compound, symmetry, case, functional, remark, result
"H-covered Ru(0001) (θ = 1 ML, fcc sites)", -, "surface Ru atom (bonded to 4 H and 9 Ru, and to Si of the adsorbate; 0.3 Å above the adsorbate-free surface's top heavy atom; one of 2 alike) beside intact adsorbed SiH3(NEt2), adsorbate coverage of 0.99 per nm²", r2SCAN+rVV10, -, shortest Ru–H bond 1.66 Å; longest Ru-H bond distance 1.93 Å; Ru-Ru bond length (min) 2.70 Å; longest Ru-Ru bond distance 2.86 Å; Ru–Si bond length to the adsorbate 2.38 Å
clean C54-TiSi2(001), -, "surface Ti atom (bonded to 8 Si, and to N of the adsorbate; 0.1 Å above the adsorbate-free surface's top heavy atom; one of 2 alike) beside intact adsorbed Ti(NMe2)4, adsorbate coverage of 0.64 per nm²", RPBE ΔSCF on r2SCAN+rVV10 geometries, "its lab check passed, but had no case like this; the thin slab distorts; the surface is metastable, as it has a lower form; partly dissociated, with a bond stretched by over 18%; its calibration, in a metal, may not carry over", "Ti 2p3/2 BE (vs. EF, one-point calibration to experiment) 454.15 eV"
the aqueous cleavage of the Si-N bond of Si(NHSiH3)(NH2)2-NHSiH3 (a cluster model of silicon nitride) by HF with H3PO4, -, "3 further explicit waters, etchant at 1 mol/L, its parts already together, associative path", ωB97M-V/C-PCM//B3LYP-D4, this method missed its lab check, "G(reactant complex) − G(separated reactants) at 25 °C 17.1 kJ/mol; Gibbs energy of activation Δ‡G for TS1 measured from the isolated reactants (formation of the Si-F bond, 25 °C) 27.7 kJ/mol; ΔG for forming the first intermediate, an adduct, from the separate reactants at 25 °C -61.8 kJ/mol; Gibbs free energy change ΔG on going from the separated reactants to the second TS (Si–O bond formation) at 25 °C -28.1 kJ/mol; G(INT2, adduct) − G(separated reactants) at 25 °C -41.2 kJ/mol; free energy of the third transition state (2 hydrogen transfers) relative to the isolated reactants at 25 °C -27.4 kJ/mol"
reaction Rh(Me-amd)(CO)2* → Rh(CH3NC(CH3)NCH2)(CO)2* + H* on Rh(111) precovered with 1.9 Me-amd per nm², -, "1.57 nm² cell, Me-amd: N,N'-dimethylacetamidinate", harmonic transition-state theory on rev-vdW-DF2, "this method missed its lab check on clean surfaces' barriers; may be too fast, as any rise to the separated fragments isn't counted", "log10 of the rate constant of the forward reaction in s⁻¹ at 200 °C 4.3; log10 of the rate constant of the forward reaction in s⁻¹ at 300 °C 5.5; log10 of the rate constant of the forward reaction in s⁻¹ at 400 °C 6.3; log10 of the reactive sticking probability at 300 °C, assuming no blocking by the layer 0.0"
bare m-HfO2(-111) surface, -, "Si atom (bonded to H and 3 C) of intact adsorbed SiHMe3, adsorbate coverage of 0.76 per nm²", PBEsol ΔSCF on r2SCAN+rVV10 geometries, "its lab check passed, but had no case like this", "Si 2p3/2 core-level binding energy (CLBE, from the surface's pre-adsorption vacuum level, aligned to one measured peak) 105.98 eV"
amorphous oxide of In and Zn in the atomic ratio 1:3, -, "O atom (neighbours Zn at 1.95 Å (which has 4 O), Zn at 2.05 Å (5 O), In at 2.14 Å (4 O), In at 2.27 Å (6 O); 1.93 Å from the defect) at an O vacancy (charge +2; the missing O was bonded to 1 In and 3 Zn; nearest metals Zn at 2.3 Å, In at 2.3 Å, Zn at 2.6 Å, Zn at 2.7 Å and Zn at 2.7 Å), 1 eV broadening, energies calibrated against the measured ZnO peak", LAK with a full core hole on r2SCAN geometries, not checked against measurements; a learned potential made the glass, O K-edge absorption cross section at the 1st of 3 peaks 1.01 Mb; maximum cross-section σ_max of O K-edge absorption peak 2 of 3 0.51 Mb; O K-edge absorption cross section at the 3rd of 3 peaks 0.44 Mb
reaction Ti(CH3)Cl3* → Ti(CH2)Cl3* + H* on Al-terminated γ-TiAl(110) precovered with 3.7 CH3CH(CH2)CH3 per nm², -, surface cell area 1.37 nm², r2SCAN+rVV10//rev-vdW-DF2, "the same calculation in rev-vdW-DF2 missed its lab check on clean surfaces' barriers; the barrier may be too high, as the path starts above the reactants' lowest state; the surface itself rearranges; the layer rearranges into a higher form than its reference, and a lower one may exist; may include a further rebuilding of the surface; the slab's lower magnetic state isn't used", "transition-state energy relative to that on the clean surface, both referenced to the gas phase 1.10 eV"
rhombohedral LaAlO3, R-3c, Cu on Al's site, r2SCAN meta-GGA, this charge state isn't settled, "shortest Cu–O bond length, q = +2 1.90 Å; Δr(Cu) from the lattice site, q = +2 0.00 Å; shortest Cu–O bond length, q = +1 1.88 Å; Δr(Cu) from the lattice site, q = +1 0.00 Å; shortest Cu–O bond length, q = 0 1.95 Å; Δr(Cu) from the lattice site, q = 0 0.00 Å"
Zn2 adsorbed on single-layer 1T-SnS2, -, most stable three-dimensional or standing geometry, r2SCAN+rVV10, -, shortest intracluster Zn–Zn distance 2.63 Å; nearest-neighbor distance to a surface S atom 2.33 Å; Q_Bader of the cluster 0.90 e; sum of the Hirshfeld spin moments of the cluster atoms 0.0 Bohr magnetons; cluster adhesion energy referenced to the unrelaxed gas-phase cluster in its supported shape (positive means bound) 1.53 eV
amorphous oxide of In and Ga in the atomic ratio 1:2, -, "In atom (bonded to 6 O; 3.57 Å from the defect) at interstitial H (charge -1; as H on metal; nearest metals Ga at 1.6 Å, In at 1.9 Å, Ga at 2.9 Å, Ga at 3.3 Å and In at 3.6 Å)", r2SCAN meta-GGA, "not checked against measurements; a learned potential made the glass; usually not the lowest form at this charge; without the cell's charged background, about 0.2 eV higher per unit of positive charge; with the core hole its sign may differ", initial-state In 1s core-level binding energy shift relative to the In average in the defect-free film -0.48 eV; initial-state ΔBE(In 1s) vs. the same atom without the defect -0.09 eV
aqueous reaction of HF with Si(NH2)3–NH2 (a molecular model of silicon nitride) to cleave the Si–N linkage, -, "etchant 1 mol dm⁻³, 1 additional explicit solvent water, associative mechanism", LC-ωPBE-D3(BJ)/SMD//B3LYP-D4, this method missed its lab check; ωB97M-V's Si-N barriers are far below those from measured etch rates, "effective activation Gibbs energy at 25 °C (maximum rise above the lowest preceding minimum, reactants included) 21.5 kJ/mol; log10(k_Eyring/s⁻¹) per bond at 25 °C with 1 mol/L etchant 9.0"
β-Ga2O3, C2/m, "interstitial gallium neighboring indium replacing gallium, lowest-energy configuration for each charge state", HSE06 hybrid DFT, not checked against measurements, "min eig(Pij), elastic dipole tensor, q = +3, EF − E_VBM = 0 (positive for expansion) 15.6 eV; intermediate principal value of the elastic dipole tensor (positive = expansive) for charge state +3, Fermi level at the VBM 20.4 eV; largest elastic dipole eigenvalue at charge +3, Fermi energy at the valence-band maximum (positive if the lattice expands) 29.5 eV"
single Mn adatom on 1.5%-biaxially-tensile-strained monolayer MoS2, -, -, r2SCAN+rVV10, may depend on the cell and k-mesh; functionals disagree on its spin, closest S separation at the energetically most favourable adsorption site 2.51 Å; elevation above the unadsorbed surface's outermost atom at the energetically lowest site 1.65 Å; net Bader charge at the lowest-energy adsorption site 0.80 e; absolute Hirshfeld spin moment of the adatom at its most stable site 5.33 Bohr magnetons
"amorphous mixed oxide of indium, gallium and zinc in the atomic proportions 1:3:6", -, "O atom (bonded to 1 Ga and 3 Zn; 3.08 Å from the defect) at interstitial H (charge -1; as a hydroxyl; nearest metals Ga at 2.3 Å, Zn at 2.3 Å, Zn at 2.6 Å, Zn at 2.7 Å and Zn at 2.8 Å)", r2SCAN meta-GGA, "not checked against measurements; a learned potential made the glass; metals trap two of the electrons, and in HSE06 such forms are almost never as stable as charge +1; without the cell's charged background, about 0.2 eV higher per unit of positive charge; with the core hole its sign may differ", initial-state O 1s core-level binding energy shift relative to the O average in the defect-free film -0.17 eV; initial-state ΔBE(O 1s) vs. the same atom without the defect -0.15 eV
diamond-cubic Ge, Fd-3m, "interstitial vanadium (V, which isn't a vacancy), at the measured lattice, charge +1, spin 2, about Td symmetry, nucleus: Ge with 4 Ge at 2.44 to 2.45 Å, 6.19 Å from the atom with the most spin, mean of 12 alike", DD-PBE0 on HSE06 geometries, a mean over unlike nuclei or directions; the isotropic part lacks core polarization, isotropic ⁷³Ge hyperfine constant -1.20 MHz; b(⁷³Ge) (hyperfine tensor with A∥ = a + 2b) -0.03 MHz
gas-phase ligand exchange between RuH2F3 and SiH4 to form RuH3F2 and SiH3F, -, -, r2SCAN-D4//ωB97X-D3(BJ), "not checked against measurements; a species has a lower, rearranged form; a species is a high-lying doublet, not what would really form", ΔrH(298 K) -221.8 kJ/mol